{"compound": "amorphous indium gallium zinc oxide with an atomic ratio of In:Ga:Zn = 1:1:2", "system": "O atom (bonded to 2 Ga and 1 Zn; 2.68 Å from the defect) at interstitial H (charge -1; as H on metal; nearest metals Ga at 1.6 Å, Zn at 2.1 Å, Ga at 2.6 Å, Zn at 2.7 Å and Ga at 3.1 Å)", "method": "LAK on r2SCAN geometries", "remark": "such values missed their lab check; a learned potential made the glass; usually not the lowest form at this charge", "¹⁷O C_Q [MHz]": 4.68}
{"compound": "gallium zinc oxide (amorphous, 2 Ga per 1 Zn)", "system": "O atom (bonded to 3 Ga; 2.65 Å from the defect) at an O vacancy (charge +2; the missing O was bonded to 2 Ga and 2 Zn; nearest metals Ga at 1.8 Å, Zn at 2.3 Å, Zn at 2.6 Å, Ga at 2.6 Å and Zn at 3.0 Å)", "method": "HSE06 on r2SCAN geometries", "remark": "such values missed their lab check; a learned potential made the glass; includes a lasting rearrangement of the glass", "¹⁷O C_Q [MHz]": 6.71}
{"compound": "amorphous indium gallium zinc oxide with an atomic ratio of In:Ga:Zn = 4:2:3", "system": "O atom (bonded to 1 In, 1 Ga and 2 Zn; to 1 Ga and 2 Zn without the defect; 3.51 Å from the defect) at an O vacancy holding two H (charge +2; as one H on metal and a hydroxyl; the missing O was bonded to 3 In; nearest metals In at 2.1 Å, In at 2.5 Å, Zn at 2.8 Å, In at 2.9 Å and Zn at 3.4 Å)", "method": "LAK on r2SCAN geometries", "remark": "such values missed their lab check; a learned potential made the glass", "¹⁷O C_Q [MHz]": -2.85}
{"compound": "amorphous form of InGaZnO4", "system": "O atom (bonded to 2 In and 1 Ga; 1.55 Å from the defect) at interstitial H (charge +1; as a hydroxyl; nearest metals In at 2.5 Å, Ga at 2.5 Å, Zn at 2.5 Å, In at 2.5 Å and In at 3.0 Å)", "method": "LAK on r2SCAN geometries", "remark": "such values missed their lab check; a learned potential made the glass", "¹⁷O C_Q [MHz]": -2.28}
{"compound": "amorphous In2O3", "system": "O atom (bonded to 3 In; 3.67 Å from the defect) at interstitial H (charge +1; as a hydroxyl; nearest metals In at 2.6 Å, In at 2.6 Å, In at 2.9 Å, In at 3.0 Å and In at 3.2 Å)", "method": "r²SCAN", "remark": "such values missed their lab check; a learned potential made the glass; the sign means little, as η is near 1", "¹⁷O C_Q [MHz]": -3.98, "EFG asymmetry parameter η": 0.98}
{"compound": "amorphous In-Ga oxide (In:Ga = 3:1)", "system": "O atom (bonded to 1 In and 2 Ga; 3.45 Å from the defect) at interstitial H (charge -1; as H on metal; nearest metals In at 1.8 Å, In at 2.0 Å, Ga at 2.8 Å, In at 3.0 Å and Ga at 3.7 Å)", "method": "HSE06 on r2SCAN geometries", "remark": "such values missed their lab check; a learned potential made the glass; usually not the lowest form at this charge", "¹⁷O C_Q [MHz]": 5.16}
{"compound": "amorphous In-Zn oxide (In:Zn = 1:3)", "system": "O atom (bonded to 2 In and 2 Zn; to 2 In and 1 Zn without the defect; 3.36 Å from the defect) at an O vacancy (charge 0; the missing O was bonded to 1 In and 3 Zn; nearest metals Zn at 1.7 Å, In at 1.9 Å, Zn at 2.1 Å, Zn at 2.4 Å and Zn at 3.2 Å)", "method": "HSE06 on r2SCAN geometries", "remark": "such values missed their lab check; a learned potential made the glass; it may ionize in a larger cell; the sign means little, as η is near 1", "¹⁷O C_Q [MHz]": 4.25}
{"compound": "amorphous indium gallium zinc oxide with an atomic ratio of In:Ga:Zn = 10:1:1", "system": "O atom (bonded to 4 In; 3.42 Å from the defect) at an O vacancy holding two H (charge 0; as two H on metals; the missing O was bonded to 3 In and 1 Zn; nearest metals In at 2.1 Å, In at 2.2 Å, Zn at 2.3 Å, In at 3.1 Å and In at 3.2 Å)", "method": "LAK on r2SCAN geometries", "remark": "such values missed their lab check; a learned potential made the glass", "¹⁷O C_Q [MHz]": -1.97}
{"compound": "amorphous indium gallium zinc oxide with an atomic ratio of In:Ga:Zn = 3:1:1", "system": "O atom (bonded to 4 In; 3.28 Å from the defect) at an O vacancy holding one H (charge -1; as H on metal; the missing O was bonded to 3 In; nearest metals In at 1.8 Å, In at 2.0 Å, In at 2.5 Å, Zn at 2.6 Å and In at 3.6 Å)", "method": "r²SCAN", "remark": "such values missed their lab check; a learned potential made the glass; metals trap two of the electrons, and in HSE06 such forms are almost never as stable as charge +1", "¹⁷O C_Q [MHz]": -2.00, "EFG asymmetry parameter η": 0.56}
{"compound": "amorphous indium gallium zinc oxide with an atomic ratio of In:Ga:Zn = 2:1:3", "system": "O atom (bonded to 2 In and 2 Zn; 3.81 Å from the defect) at interstitial H (charge +1; as a hydroxyl; nearest metals Zn at 2.3 Å, Zn at 2.3 Å, Zn at 2.7 Å, Zn at 2.7 Å and Ga at 2.8 Å)", "method": "r²SCAN", "remark": "such values missed their lab check; a learned potential made the glass", "¹⁷O C_Q [MHz]": -1.37, "EFG asymmetry parameter η": 0.76}
{"compound": "indium gallium oxide (amorphous, 1 In per 5 Ga)", "system": "O atom (bonded to 4 Ga at 1.92 to 2.28 Å), undefected host, quenched structure no. 2", "method": "LAK on r2SCAN geometries", "remark": "such values missed their lab check; a learned potential made the glass; the sign means little, as η is near 1", "¹⁷O C_Q [MHz]": 1.57}
{"compound": "amorphous indium gallium zinc oxide with an atomic ratio of In:Ga:Zn = 1:1:4", "system": "O atom (bonded to 4 Zn; 3.22 Å from the defect) at an O vacancy (charge 0; the missing O was bonded to 1 In, 1 Ga and 2 Zn; nearest metals Ga at 1.6 Å, Zn at 1.7 Å, In at 2.4 Å, Zn at 2.6 Å and Zn at 3.3 Å)", "method": "LAK on r2SCAN geometries", "remark": "such values missed their lab check; a learned potential made the glass", "¹⁷O C_Q [MHz]": -2.58}
{"compound": "amorphous indium gallium zinc oxide with an atomic ratio of In:Ga:Zn = 1:4:1", "system": "O atom (of a hydroxyl; neighbours Ga at 1.86 Å (which has 4 O), In at 2.11 Å (5 O); H at 0.994 Å; 0.99 Å from the defect) at interstitial H (charge -1; as a hydroxyl; nearest metals Ga at 2.4 Å, In at 2.4 Å, Ga at 2.6 Å, Ga at 2.7 Å and Ga at 3.3 Å)", "method": "HSE06 on r2SCAN geometries", "remark": "such values missed their lab check; a learned potential made the glass; metals trap two of the electrons, and in HSE06 such forms are almost never as stable as charge +1; includes a lasting rearrangement of the glass", "¹⁷O C_Q [MHz]": 5.97, "EFG asymmetry parameter η": 0.51}
{"compound": "amorphous indium gallium zinc oxide with an atomic ratio of In:Ga:Zn = 1:2:1", "system": "O atom (bonded to 2 Ga at 1.79 to 1.81 Å), undefected host, quenched structure no. 4", "method": "LAK on r2SCAN geometries", "remark": "such values missed their lab check; a learned potential made the glass", "¹⁷O C_Q [MHz]": -5.65}
{"compound": "amorphous indium gallium zinc oxide with an atomic ratio of In:Ga:Zn = 3:2:1", "system": "O atom (bonded to 2 In, 1 Ga and 1 Zn; to 1 In, 1 Ga and 1 Zn without the defect; 3.71 Å from the defect) at an O vacancy (charge 0; the missing O was bonded to 2 In and 1 Zn; nearest metals In at 1.6 Å, In at 2.3 Å, Ga at 2.8 Å, Zn at 2.9 Å and Ga at 3.4 Å)", "method": "LAK on r2SCAN geometries", "remark": "such values missed their lab check; a learned potential made the glass", "¹⁷O C_Q [MHz]": 3.41}
{"compound": "amorphous indium gallium zinc oxide with an atomic ratio of In:Ga:Zn = 1:3:2", "system": "O atom (bonded to 1 In and 2 Ga; 2.98 Å from the defect) at interstitial H (charge +1; as a hydroxyl; nearest metals Zn at 2.5 Å, In at 2.5 Å, Ga at 2.5 Å, Zn at 2.6 Å and In at 2.7 Å)", "method": "LAK on r2SCAN geometries", "remark": "such values missed their lab check; a learned potential made the glass", "¹⁷O C_Q [MHz]": 5.02}
{"compound": "amorphous indium gallium zinc oxide with an atomic ratio of In:Ga:Zn = 1:3:6", "system": "O atom (neighbours Ga at 1.80 Å (which has 4 O), Ga at 1.85 Å (4 O), Zn at 2.06 Å (4 O); 3.22 Å from the defect) at an O vacancy (charge +2; the missing O was bonded to 2 Ga and 1 Zn; nearest metals Ga at 1.8 Å, Zn at 2.0 Å, Ga at 2.7 Å, Zn at 3.0 Å and Zn at 3.5 Å)", "method": "HSE06 on r2SCAN geometries", "remark": "such values missed their lab check; a learned potential made the glass; includes a lasting rearrangement of the glass; the sign means little, as η is near 1", "¹⁷O C_Q [MHz]": 5.51, "EFG asymmetry parameter η": 0.93}
{"compound": "indium zinc oxide (amorphous, 2 In per 1 Zn)", "system": "O atom (bonded to 2 In and 2 Zn; to 1 In and 2 Zn without the defect; 2.63 Å from the defect) at an O vacancy holding two H (charge 0; as two H on metals; the missing O was bonded to 4 In; nearest metals In at 2.1 Å, In at 2.2 Å, In at 2.7 Å, In at 3.0 Å and In at 3.5 Å)", "method": "LAK on r2SCAN geometries", "remark": "such values missed their lab check; a learned potential made the glass; the structure isn't a minimum in HSE06", "¹⁷O C_Q [MHz]": -3.49}
{"compound": "amorphous form of Ga2O3", "system": "O atom (bonded to 3 Ga at 1.82 to 1.91 Å), undefected host, quenched structure no. 3", "method": "r2SCAN with semicore states", "remark": "such values missed their lab check; a learned potential made the glass", "¹⁷O C_Q [MHz]": 3.79}
{"compound": "amorphous indium gallium zinc oxide with an atomic ratio of In:Ga:Zn = 2:1:2", "system": "O atom (bonded to 2 In and 1 Zn at 2.00 to 2.09 Å), undefected host, quenched structure no. 3", "method": "r²SCAN", "remark": "such values missed their lab check; a learned potential made the glass", "¹⁷O C_Q [MHz]": 4.63, "EFG asymmetry parameter η": 0.87}
{"compound": "indium zinc oxide (amorphous, 1 In per 1 Zn)", "system": "O atom (bonded to 2 In and 2 Zn; 3.52 Å from the defect) at interstitial H (charge -1; as H on metal; nearest metals In at 2.0 Å, In at 2.0 Å, Zn at 2.8 Å, In at 2.9 Å and In at 3.8 Å)", "method": "HSE06 on r2SCAN geometries", "remark": "such values missed their lab check; a learned potential made the glass; usually not the lowest form at this charge", "¹⁷O C_Q [MHz]": -1.80}
{"compound": "amorphous indium gallium zinc oxide with an atomic ratio of In:Ga:Zn = 2:1:1", "system": "O atom (bonded to 2 Ga and 1 Zn; 2.99 Å from the defect) at interstitial H (charge -1; as H on metal; nearest metals Zn at 1.7 Å, Zn at 1.7 Å, In at 2.5 Å, Ga at 3.0 Å and Zn at 3.2 Å)", "method": "r²SCAN", "remark": "such values missed their lab check; a learned potential made the glass; usually not the lowest form at this charge", "¹⁷O C_Q [MHz]": 5.02, "EFG asymmetry parameter η": 0.63}
{"compound": "amorphous indium gallium zinc oxide with an atomic ratio of In:Ga:Zn = 3:1:2", "system": "O atom (bonded to 1 In, 1 Ga and 1 Zn; 2.55 Å from the defect) at an O vacancy (charge +2; the missing O was bonded to 3 In and 1 Zn; nearest metals In at 2.4 Å, In at 2.4 Å, In at 2.4 Å, Zn at 2.9 Å and In at 3.2 Å)", "method": "LAK on r2SCAN geometries", "remark": "such values missed their lab check; a learned potential made the glass", "¹⁷O C_Q [MHz]": 4.95}
{"compound": "amorphous In-Zn oxide (In:Zn = 1:2)", "system": "O atom (bonded to 1 In and 3 Zn; 2.94 Å from the defect) at an O vacancy holding one H (charge +1; as H on metal; the missing O was bonded to 3 In and 1 Zn; nearest metals Zn at 2.1 Å, In at 2.1 Å, In at 2.6 Å, In at 3.1 Å and In at 3.2 Å)", "method": "HSE06 on r2SCAN geometries", "remark": "such values missed their lab check; a learned potential made the glass", "¹⁷O C_Q [MHz]": 1.00}
{"compound": "amorphous In-Zn oxide (In:Zn = 1:5)", "system": "O atom (bonded to 2 In and 2 Zn; 3.08 Å from the defect) at an O vacancy (charge 0; the missing O was bonded to 4 Zn; nearest metals Zn at 1.5 Å, Zn at 1.8 Å, Zn at 2.0 Å, Zn at 2.4 Å and Zn at 3.2 Å)", "method": "LAK on r2SCAN geometries", "remark": "such values missed their lab check; a learned potential made the glass; the sign means little, as η is near 1", "¹⁷O C_Q [MHz]": -2.54}
{"compound": "indium gallium oxide (amorphous, 1 In per 1 Ga)", "system": "O atom (bonded to 2 In and 1 Ga at 1.85 to 2.12 Å), undefected host, quenched structure no. 3", "method": "r2SCAN with semicore states", "remark": "such values missed their lab check; a learned potential made the glass", "¹⁷O C_Q [MHz]": 6.12}
{"compound": "amorphous In-Ga-Zn oxide (In:Ga:Zn = 5:1:6)", "system": "O atom (of a hydroxyl; neighbours Zn at 2.03 Å (which has 4 O), In at 2.16 Å (5 O); H at 1.018 Å; 1.02 Å from the defect) at interstitial H (charge -1; as a hydroxyl; nearest metals Zn at 2.3 Å, In at 2.6 Å, In at 2.8 Å, Zn at 2.9 Å and In at 2.9 Å)", "method": "r²SCAN", "remark": "such values missed their lab check; a learned potential made the glass; it may ionize in a larger cell; metals trap two of the electrons, and in HSE06 such forms are almost never as stable as charge +1", "¹⁷O C_Q [MHz]": -2.79, "EFG asymmetry parameter η": 0.43}
{"compound": "indium zinc oxide (amorphous, 5 In per 1 Zn)", "system": "O atom (bonded to 3 In and 1 Zn; 3.09 Å from the defect) at an O vacancy holding two H (charge +2; as one H on metal and a hydroxyl; the missing O was bonded to 4 In and 1 Zn; nearest metals Zn at 2.0 Å, In at 2.3 Å, In at 2.6 Å, In at 2.7 Å and In at 2.8 Å)", "method": "LAK on r2SCAN geometries", "remark": "such values missed their lab check; a learned potential made the glass", "¹⁷O C_Q [MHz]": 2.68}
{"compound": "amorphous In-Ga-Zn oxide (In:Ga:Zn = 5:1:3)", "system": "O atom (bonded to 2 In and 2 Zn; 3.22 Å from the defect) at an O vacancy holding one H (charge -1; as H on metal; the missing O was bonded to 1 Ga and 2 Zn; nearest metals Zn at 2.0 Å, Zn at 2.0 Å, Ga at 2.1 Å, In at 2.6 Å and Ga at 3.3 Å)", "method": "HSE06 on r2SCAN geometries", "remark": "such values missed their lab check; a learned potential made the glass; metals trap two of the electrons, and in HSE06 such forms are almost never as stable as charge +1; the sign means little, as η is near 1", "¹⁷O C_Q [MHz]": -2.12}
{"compound": "amorphous indium gallium zinc oxide with an atomic ratio of In:Ga:Zn = 2:3:1", "system": "O atom (bonded to 2 In, 1 Ga and 1 Zn; 2.92 Å from the defect) at interstitial H (charge -1; as a hydroxyl; nearest metals Zn at 2.4 Å, In at 2.5 Å, In at 2.5 Å, In at 2.6 Å and In at 2.9 Å)", "method": "HSE06 on r2SCAN geometries", "remark": "such values missed their lab check; a learned potential made the glass; metals trap two of the electrons, and in HSE06 such forms are almost never as stable as charge +1; includes a lasting rearrangement of the glass", "¹⁷O C_Q [MHz]": 1.88}
{"compound": "indium gallium oxide (amorphous, 2 In per 1 Ga)", "system": "O atom (bonded to 2 In and 1 Ga; 3.06 Å from the defect) at an O vacancy holding one H (charge +1; as H on metal; the missing O was bonded to 2 In and 1 Ga; nearest metals In at 1.9 Å, In at 2.1 Å, Ga at 2.6 Å, Ga at 3.1 Å and Ga at 3.3 Å)", "method": "LAK on r2SCAN geometries", "remark": "such values missed their lab check; a learned potential made the glass", "¹⁷O C_Q [MHz]": 5.74}